{"formula": "InAl7P5As3", "sg": "No. 8", "xc": "PET-OMAD-S (machine-learned potential)", "lowest optical-branch frequency at the BZ center (negative for an imaginary mode) [cm⁻¹]": 52.36}
{"formula": "BeZn3Te4", "sg": "Pm", "xc": "DFT (PBE)", "density [g/cm³]": 5.386, "mean nearest-neighbour distance [Å]": 2.566}
{"formula": "Hf3GeO8", "sg": "Pmm2", "xc": "HSE06@PBE", "computed direct gap E_g,dir [eV]": 3.638}
{"formula": "TiVO4", "sg": "P21/c", "case": "-0.8% uniaxial strain along [100]", "xc": "DFT (PBE)", "maximum first-shell bond length around oxygen [Å]": 1.987, "average transverse strain [%]": 0.282}